[r2SCANh] AgMnInTe3 (space group P1), +1.5% biaxial strain in the (100) plane: calculated band gap = 1.3 eV